Simulation summary

Q: What does HSE give for KYZnCl₆ in P312?
A: The calculated energy gap is 5.8 eV.